Simulation summary

orthorhombic AlPt2Sr2Zn [Ibam, orthorhombic] by r2SCAN -> elastic constant (C11) 77.5 GPa, elastic constant (C12) 48.4 GPa, elastic constant (C13) 55.7 GPa, elastic constant (C22) 66.5 GPa, elastic constant (C23) 48.6 GPa, elastic constant (C33) 76.5 GPa
GeSeBr2 [Pnna] by r2SCAN+rVV10 shifted to the HSE06 gap -> refractive index at 589 nm (along a) 2.21, refractive index at 589 nm (along b) 2.19, refractive index at 589 nm (along c) 2.14
rhombohedral Mg3O6Se [R-3, rhombohedral] by r2SCAN shifted to the HSE06 gap -> onset of direct absorption at 1 per μm 5.10 eV, calculated onset above band gap 0.49 eV, onset of direct absorption at 10 per μm 5.64 eV, direct absorption at 589 nm 0.00 per μm, efficiency of an ideal solar cell 0.5 μm thick by direct absorption 0.0 %
rhombohedral Cl6K3Np [R-3, rhombohedral] by r2SCAN+rVV10 -> nearest neighbours (Np–Cl) 2.74 Å, nearest neighbours (K–Cl) 3.07 Å